First-principles data

| Formula | Space group | Case | Method | Remark | Result |
|---|---|---|---|---|---|
| rhombohedral LaAlO3 | R-3c | interstitial vanadium (V, which isn't a vacancy), in the lowest form on its migration path | DFT-HSE06 | rough, as the host's stress is far from linear; a rival form or path lies close; the supercell may bias an open shell's anisotropy; not checked against measurements | lowest principal value of the defect elastic dipole, q = +2, Fermi energy at the valence-band maximum (expansion positive) 16.8 eV; elastic dipole tensor, middle principal component, q = +2, EF at VBM, positive if the defect expands the lattice 20.7 eV; maximum eigenvalue of the elastic dipole tensor Pij for q = +2 and EF = E_VBM (positive = expansive) 36.1 eV |
| wurtzite aluminium nitride | - | substitutional Ca impurity at the Al site complexed with a substitutional Zr impurity at the Al site (Ca_Al–Zr_Al), charge +1, spin 1/2, about C1 symmetry, nucleus: N with 4 Al at 1.85 to 1.90 Å, 2.76 Å from the atom with the most spin | DD-PBE0 on HSE06 geometries | - | ¹⁴N isotropic hyperfine coupling constant 4.30 MHz; dipolar hyperfine coupling T of ¹⁴N (A∥ = A_iso + 2T) 3.86 MHz; ¹⁴N nuclear quadrupole coupling constant -0.07 MHz; Voronoi spin population of the atom 0.067 electrons |
| GaN(101̄0) (clean surface) | - | O atom (bonded to C, and to Ga of the surface) of intact adsorbed CoCp(CO)2, adsorbed at an areal density of 1.01/nm² | r2SCAN ΔSCF on r2SCAN+rVV10 geometries | its lab check passed, but had no case like this | O 1s binding energy (referenced to the vacuum level of the adsorbate-free surface, calibrated to one measured line) 536.79 eV |
| a-InGaO (In:Ga = 1:5) | - | In atom (bonded to 5 O; 2.32 Å from the defect) at an O vacancy holding two H (charge +2; as one H on metal and a hydroxyl; the missing O was bonded to 1 In and 2 Ga; nearest metals Ga at 1.8 Å, Ga at 1.9 Å, In at 2.3 Å, Ga at 3.1 Å and Ga at 3.3 Å) | DFT-r2SCAN | not checked against measurements; a learned potential made the glass; without the cell's charged background, about 0.2 eV higher per unit of positive charge; with the core hole its sign may differ | ΔEB(In 1s, initial state) with respect to the pristine-film In average 0.53 eV; initial-state In 1s core-level binding energy shift relative to the same atom in the defect-free structure 0.28 eV |